Simulation summary

Formula; Symmetry; System; Theory; Remark; Result
Pt₅SSe₅Te₄; No. 156; As replacing Se (As_Se) (site 4 of 5), 1 out of 15; HSE06+D3(BJ); -; density of states N(E) averaged over approximately EF ± 0.4 eV 0.245 states/eV per atom
RuIr₂Cu₂Al₄ (100); No. 119; 4.0 Å thin film; HSE12s; -; theoretical Eg 0.2 eV
Ru₂PtCuAl₂; No. 123; -; DFT-PBEsol; -; B0 220 GPa
ZrTiW₂Si₈; No. 21; neutral Si vacancy (V_Si) (next to 5 Si, 2 Ti, 2 W and 1 Zr), vs. pure elements, 24 atoms/cell; DFT-r2SCAN; -; formation energy E_f 1.5 eV
Ge₄S₆TeSe; -; 2D slab; r2SCAN+rVV10; doubtful; electron work function 5.4 eV
Ti₃Ge₂ (100); No. 127; 10.1 Å thin film; DFT-r2SCAN; -; "mean nearest-neighbour distance 2.588 Å; film thickness t from the outermost nuclear positions 8.748 Å; smallest interatomic separation 2.558 Å"
Sr₄Al₃Ga₃; No. 38; -; DFT-PBEsol; -; atomic volume 28 Å³ per atom
Cd₂HgSe₂Te (010); No. 8; 8.8 Å thin film; SG4; -; E_vac − E_VBM 5.3 eV
Ruddlesden-Popper Sr3Fe2O6; I4/mmm; -; AM05; not the ground state; "density of states N(E) averaged over approximately EF ± 0.4 eV 0.426 states/eV per atom; spin polarization near EF -69.14 %; largest on-site spin moment 3.400 μ_B"
BaIr₄In₆; No. 121; -; DFT-r2SCAN; -; ΔEf -0.3 eV per atom
VCr4Ir5; P4/mmm; Co substituting for Ir (site 3 of 3), 10% Co; TASK; -; density of states N(E) averaged over approximately EF ± 0.4 eV 0.914 states/eV per atom
Nb2IrAl3; P63/mmc; (10-10) surface, 8.9 Å film; DFT-r2SCAN; -; "mean nearest-neighbour distance 2.604 Å; film thickness t from the outermost nuclear positions 7.622 Å; smallest interatomic separation 2.460 Å"
PbO2; Pnnm; (100) surface, 12.5 Å film; DFT (LDA); -; E_vac − E_VBM 8.1 eV
In₂Ga₃Al₃N₈; No. 160; -; DFT-PBEsol; -; "theoretical largest gap near EF 1.393 eV; theoretical E_LUMO − E_HOMO 1.393 eV"
Sn₂S₃Se; -; 2D slab; DFT-r2SCAN; -; E_vac − E_VBM 6.8 eV
AgCuSb (100); No. 129; 12.5 Å thin film; vdW-DF3-opt2; -; electron work function 4.8 eV
SrPdF₆; No. 148; -; TM; -; "theoretical largest gap near EF 2.479 eV; theoretical E_LUMO − E_HOMO 2.479 eV"
Nb₂W₂CN₃; No. 156; Ti replacing Nb (Ti_Nb) (site 1 of 4), 8.33% Ti doping; DFT-HSE06; -; density of states N(E) averaged over approximately EF ± 0.4 eV 0.193 states/eV per atom
K₄Ag₃AuC₈; No. 69; -; r2SCAN+D3(BJ); doubtful: it includes the strain energy of another functional's geometry; ΔH_mix relative to KAgC₂ (P42/mmc) and KAuC₂ (P42/mmc) -0.565 meV/atom
SrZn2F6; C2/m; -; DFT-PBEsol; -; ΔEf -2.8 eV per atom
CaRh₂GaSi; No. 107; -; BEEF-vdW; -; density of states N(E) averaged over approximately EF ± 0.4 eV 0.401 states/eV per atom
Ca2BiSb; R3m; (11-20) surface, 7.3 Å film; MS-B86bl; -; electron affinity 3.6 eV
Ba₂Au₄Ga₃Sn; No. 21; Ni replacing Au (Ni_Au) (site 2 of 3), 1 out of 12; DFT-r2SCAN; -; "lattice parameter a 6.667 Å; b 6.661 Å; cell parameter along the c axis 10.53 Å; average distance from the dopant site to its 4 nearest neighbors 2.441 Å; volumetric strain based on volume per atom -1.360 %"
GaAlB₂P₄; No. 6; -; WC; -; "theoretical largest gap near EF 0.470 eV; theoretical E_LUMO − E_HOMO 0.470 eV"